With r2SCAN on r2SCAN+rVV10 geometries, we obtain for one Ar atom in amorphous Ta2O5 network (in the ring of 5 Ta and 5 O forming one cell's limiting constriction, whose centre lies 0.56 Å from the nearest atom of the undistorted network, shortest contact 2.55 Å for Ar···O) (remark: not checked against measurements; a learned potential made the glass; bonds of the glass change) a percolation barrier for permeation through the glass, measured from the free gas of 3.27 eV and a bottleneck energy of the easiest diffusion path through the glass, relative to the most stable site of 2.73 eV. With r2SCAN-D4/SMD//B3LYP-D4, we obtain for Si-Si scission by NH2O⁻(aq) (Si model cluster: SiH2(SiH3)-SiH3) (explicit solvation by 3 further H2O, 1 mol dm⁻³ etchant, associative mechanism as an alternative to the lowest route found) (remark: this method missed its lab check) a Gibbs energy of activation at 25 °C taken as the largest increase from the reactants or any preceding minimum of 69.4 kJ/mol. Calculations on Si–N bond cleavage by aqueous H2PO4⁻ in the silicon nitride cluster model Si(OH)3-N(SiH3)2 (1 M etchant, 3 more waters treated explicitly, associative channel) with PBE0-D3(BJ)/SMD//B3LYP-D4 (remark: this method missed its lab check; the change with temperature is unreliable; ωB97M-V's Si-N barriers are far below those from measured etch rates) yield a decadic logarithm of the Eyring–Polanyi rate per bond in s⁻¹ at 80 °C with etchant at 1 mol dm⁻³ of 1.9 and a decadic logarithm of the Eyring–Polanyi rate per bond in s⁻¹ at 160 °C with etchant at 1 mol dm⁻³ of 1.9. With r2SCAN on a learned potential's geometries, we obtain for an added oxygen atom in amorphous Ru50Ta50 (averaged over structural models) (remark: a learned potential made the glass) a mean hop length along the easiest endless path of 1.6 Å. With r²SCAN, we obtain for an O atom (of a hydroxyl; neighbours In at 2.17 Å (which has 6 O), In at 2.35 Å (6 O); H at 0.995 Å; 0.99 Å from the defect) at interstitial H (charge +1; as a hydroxyl; nearest metals In at 2.4 Å, In at 2.4 Å, In at 2.8 Å, In at 2.9 Å and In at 3.3 Å) in amorphous In2O3 (remark: such values missed their lab check; a learned potential made the glass) a NQCC C_Q for ¹⁷O of -4.13 MHz and a quadrupolar asymmetry of 0.43. With r²SCAN, we obtain for the Frank partial of vacancy type in AlAs in F-43m (Burgers vector 1/3⟨111⟩, line along ⟨110⟩, fault plane (111), lowest core structure found, dipole array with cores 17 Å apart) (remark: not checked against measurements) a min. bond angle (Al core) of 89 deg, a maximum bond angle at the Al core of 144 deg, a (ΔV/V_bulk)_min of the atomic Voronoi cells at the Al core of -7.0 % and a maximum change in atomic Voronoi volume relative to bulk at the Al core of 18.5 %. With ωB97M-V/SMD//B3LYP-D4 with no outer waters, we obtain for [Co(C6H5O2)(H2O)4]⁺ dissolved in water (octahedral, quartet, ligand bound by 1 phenolic O and 1 phenolic OH, protonated at coordinated phenolic O; ligand, in any protonation state: catecholate) a q_IAO(Co) of 1.42 e, an intrinsic atomic orbital charge on the catecholate ligand of -0.76 e, a mean IAO charge of the aqua ligands of 0.09 e, a charge of the most positive hydrogen atom in the intrinsic atomic orbital basis of 0.435 e and an atomic spin population of cobalt of 2.79. With LDA, we obtain for the perovskite phase of BaSnO3 (SG I4/mcm, σij = 0, pseudocubic a ≤ b ≤ c) (remark: the same calculation in r2SCAN+rVV10 missed its lab check; its symmetry isn't settled) a soft phonon frequency for polarization along a of 130 1/cm, a polar soft-mode frequency ωSM along b of 130 1/cm, a frequency of the soft mode polarized along c of 131 1/cm, a soft-mode dielectric strength normalised to the sum over all polar phonons (E ∥ a) of 0.37, a soft-mode dielectric strength normalised to the sum over all polar phonons (E ∥ b) of 0.37 and a soft-mode share of the c-axis lattice permittivity of 0.36. With optB88-vdW//rev-vdW-DF2, we obtain for c-C(CH2CH3)(O)CHCCHCHCH/Ru(0001) (remark: the same calculation in rev-vdW-DF2 missed its lab check) a formation energy taking CH4(g), H2O(g) and H2(g) as reference states of 6.62 eV. Calculations on Ge on Si's site next to interstitial O in diamond cubic Si in Fd-3m (charge 0, atom: O with 2 Si at 1.61 Å, part of the defect) with r2SCAN ΔSCF (remark: such values missed their lab check; one k-point can split like atoms by about 0.3 eV) yield an O 1s XPS chemical shift vs. interstitial O (q = 0) of 0.02 eV, an O 1s BE shift due to initial-state effects, relative to the O_i defect at q = 0 of 0.03 eV and an O 1s XPS shift due to final-state effects (referenced to interstitial oxygen in the 0 charge state) of -0.01 eV. Calculations on the gas-phase ion-pair formation e⁻ + InH3(NHMe2) → InH3⁻ + HNMe2⁺ + e⁻ with ωB97M-V//ωB97X-D3(BJ) (remark: not checked against measurements) yield a thermochemical onset at 0 K of 8.57 eV. Calculations on electron-impact cracking of MoFCl2 gas to MoFCl⁺ + Cl + 2e⁻ with r2SCAN-D4//ωB97X-D3(BJ) (remark: not checked against measurements) yield a thermochemical onset at 0 K of 12.77 eV. With HSE06 on r2SCAN geometries, we obtain for an In atom (bonded to 5 O at 2.10 to 2.16 Å) in amorphous mixed oxide of indium, gallium and zinc in the atomic proportions 4:2:3 (defect-free, melt-quenched sample 6) (remark: such values missed their lab check, which had only other elements; a learned potential made the glass; the sign means little, as η is near 1) a C_Q (e²qQ/h) of ¹¹⁵In of -122 MHz. Calculations on Lu3Ge4 in Cmcm (axes a < b < c) with r²SCAN yield a cell parameter a of 3.962 Å, a lattice parameter b of 10.417 Å and a lattice constant c of 14.003 Å. With PBE0-D3(BJ) on r2SCAN+rVV10 geometries, we obtain for one Kr atom in hydrogenated amorphous silicon carbide (SiC:H) with 42% H (modelled as Si40C44H60) (at one cell's lowest site, centred 2.44 Å from the nearest atom of the undisturbed glass, closest contact Kr to H 2.59 Å) (remark: not checked against measurements; the glass is a bond-switching model) a dissolution energy (referenced to the free gas, negative if favorable) of -0.11 eV. With RPBE//rev-vdW-DF2, we obtain for the reaction Ti(CH3)(Cp)* → Ti(CH3)* + (Cp)* on Si-terminated TiSi(210) (axes b < c < a) (remark: this method puts whole depositions too far uphill) a reaction energy for separately adsorbed reactants and products of 1.49 eV.